Formula, Space group, Functional, Remark, Bulk over shear modulus, Longitudinal sound speed [km/s], Transverse sound speed [km/s], Mean sound speed [km/s], Debye temperature [K], Minimum lattice thermal conductivity [W/(m K)]
Ni7InP2, #139, r²SCAN, "metallic, and in good metals electrons carry most of the heat", 2.60, 5.96, 3.00, 3.37, 438, 1.3
NaLuP2S6, #2, r²SCAN, -, 1.81, 3.74, 2.11, 2.35, 248, 0.56
Ta5Te2, #139, r2SCAN+rVV10, "metallic, and in good metals electrons carry most of the heat", 2.19, 3.06, 1.63, 1.82, 196, 0.46
Zr4ZnP, #124, r²SCAN, "metallic, and in good metals electrons carry most of the heat", 1.88, 5.60, 3.12, 3.48, 386, 0.92
Cs2Li14Pb3O14, #71, r²SCAN, -, 1.69, 5.23, 3.01, 3.34, 441, 1.2
Ca6Mg5Zn, Cmmm, r²SCAN, "metallic, and in good metals electrons carry most of the heat", 1.64, 5.03, 2.92, 3.24, 310, 0.62
SmPtGa, Pnma, r²SCAN, "metallic, and in good metals electrons carry most of the heat", 3.79, 3.70, 1.64, 1.85, 202, 0.52
V6GeP, #200, r²SCAN, "metallic, and in good metals electrons carry most of the heat", 1.94, 7.29, 4.03, 4.49, 572, 1.6
ScRh6Si4, #187, r²SCAN, "metallic, and in good metals electrons carry most of the heat", 2.42, 6.48, 3.34, 3.74, 462, 1.3
Mg2CoGa3, #63, r²SCAN, "metallic, and in good metals electrons carry most of the heat", 1.77, 5.05, 2.87, 3.19, 380, 0.96
LaPd4In2Al, #166, r²SCAN, "metallic, and in good metals electrons carry most of the heat", 3.37, 4.03, 1.86, 2.09, 232, 0.60
La2Y3Pd2, C2/m, r²SCAN, "metallic, and in good metals electrons carry most of the heat", 2.36, 3.44, 1.79, 2.01, 195, 0.42